product complex of the gas-phase protolysis Rh(Me-amd)(CO)2 + HI → RhI(CO)2 + HMe-amd, singlet; HMe-amd: N,N'-dimethylacetamidine, Me-amd: N,N'-dimethylacetamidinate by ωB97X-D3(BJ) → entropy with respect to the infinitely separated reactants (298 K, 1 bar) -138.5 J/(mol K), Σq_Hirshfeld (atoms of reactant 1) 0.23 e
reactant complex of the gas-phase reaction Mo(cyclo[CH2CHCHCHCHCHCH])(CO)2 + Si(OH)2(OSiH3)2 → MoH(cyclo[CH2CHCHCHCHCHCH])(OSi(OH)(OSiH3)2)(CO)2, singlet; second reactant: a molecular model of a geminal silanol; surface modeled: silica by ωB97X-D3(BJ) → entropy with respect to the infinitely separated reactants (298 K, 1 bar) -219.1 J/(mol K), molybdenum–silicon interatomic distance for the additional bond joining the reactants 2.50 Å, Mayer bond order (MBO) of the additional Mo–Si bond linking the reactants 0.74, molybdenum–hydrogen interatomic distance for the additional bond joining the reactants 1.71 Å, Mayer bond order (MBO) of the additional Mo–H bond linking the reactants 0.58, carbon–silicon interatomic distance for the additional bond joining the reactants 2.71 Å
the product complex of the gas-phase oxygen transfer MoO2Br2 + CO → MoOBr2 + CO2, singlet by ωB97X-D3(BJ) (remark: spin-contaminated) → entropy with respect to the infinitely separated reactants (298 K, 1 bar) -111.5 J/(mol K), length of the additional O–O bond between the two reactants 2.32 Å, additional inter-reactant O–O bond order (Mayer) 0.21, Σq_Hirshfeld (atoms of reactant 1) -0.28 e, magnitude of the net spin population on the first reactant's atoms 0.00
reactant complex of the gas-phase ligand exchange Ir(acac)(CO)2 + BH3 → IrH(CO)2 + BH2OC(CH3)(CHC(CH3)(O)), singlet; acac: acetylacetonate by ωB97X-D3(BJ) → entropy with respect to the infinitely separated reactants (298 K, 1 bar) -133.8 J/(mol K), iridium–boron interatomic distance for the additional bond joining the reactants 2.35 Å, Mayer bond order (MBO) of the additional Ir–B bond linking the reactants 0.47, Σq_Hirshfeld (atoms of reactant 1) 0.35 e
precursor complex for gas-phase conversion of MoO$_2$Br$_2$ and SiH(NH$_2$)$_3$ into MoH(O)$_2$Br and SiBr(NH$_2$)$_3$, singlet; second reactant: a molecular model of a hydride on nitride; surface modeled: silicon nitride by ωB97X-D3(BJ) → entropy with respect to the infinitely separated reactants (298 K, 1 bar) -180.6 J/(mol K), molybdenum–nitrogen interatomic distance for the additional bond joining the reactants 2.26 Å, Mayer bond order (MBO) of the additional Mo–N bond linking the reactants 0.49, Σq_Hirshfeld (atoms of reactant 1) -0.24 e
AlF$_3$···H$_2$O$_2$ precursor complex on the gas-phase protolysis pathway to Al(OOH)F$_2$ + HF, in the singlet electronic state by ωB97X-D3(BJ) → entropy with respect to the infinitely separated reactants (298 K, 1 bar) -148.8 J/(mol K), Σq_Hirshfeld (atoms of reactant 1) -0.26 e
the reactant complex of the gas-phase abstraction Ir(EtCp)(chd) + CH3 → Ir(cyclo[C(CHCH3)CHCHCHCH])(chd) + CH4, doublet; chd: 1,3-cyclohexadiene by ωB97X-D3(BJ) → entropy with respect to the infinitely separated reactants (298 K, 1 bar) -105.3 J/(mol K), Σq_Hirshfeld (atoms of reactant 1) 0.00 e, net spin population on the first reactant fragment 0.03
an intermediate of the gas-phase protolysis Mo(CH2CHCH2)Cp(CO)2 + HCl → MoCpCl(CO)2 + CH3CHCH2, singlet, whose only reacting bonds are the old Mo-C and the new H-C by ωB97X-D3(BJ) → entropy with respect to the infinitely separated reactants (298 K, 1 bar) -130.0 J/(mol K), molybdenum–hydrogen interatomic distance for the additional bond joining the reactants 2.06 Å, Mayer bond order (MBO) of the additional Mo–H bond linking the reactants 0.22, Σq_Hirshfeld (atoms of reactant 1) 0.56 e
intermediate of the gas-phase ligand exchange Ni(CH2CHCH2)Cp + AlI3 → NiCpI + Al(CH2CHCH2)I2, 2S+1 = 1, both reactant-side and product-side bonds present by ωB97X-D3(BJ) → entropy with respect to the infinitely separated reactants (298 K, 1 bar) -185.0 J/(mol K), Σq_Hirshfeld (atoms of reactant 1) 0.17 e
the reactant complex of the gas-phase protolysis ScCp3 + HCOOH → Sc(HCOO)Cp2 + CpH, singlet by ωB97X-D3(BJ) → entropy with respect to the infinitely separated reactants (298 K, 1 bar) -155.9 J/(mol K), Σq_Hirshfeld (atoms of reactant 1) -0.14 e
the product complex of the gas-phase ligand exchange ScBr3 + AlI3 → ScBr2I + AlBrI2, singlet by ωB97X-D3(BJ) → entropy with respect to the infinitely separated reactants (298 K, 1 bar) -174.3 J/(mol K), bromine–aluminum interatomic distance for the additional bond joining the reactants 2.41 Å, Mayer bond order (MBO) of the additional Br–Al bond linking the reactants 0.68, Σq_Hirshfeld (atoms of reactant 1) 0.14 e
product-side complex on the gas-phase pathway from H$_2$O + Si(OCH$_3$)(OSiH$_3$)$_3$ to CH$_3$OH + Si(OH)(OSiH$_3$)$_3$, singlet; second reactant: a molecular model of a methoxy group; surface modeled: silica by ωB97X-D3(BJ) → entropy with respect to the infinitely separated reactants (298 K, 1 bar) -158.4 J/(mol K), Σq_Hirshfeld (atoms of reactant 1) 0.05 e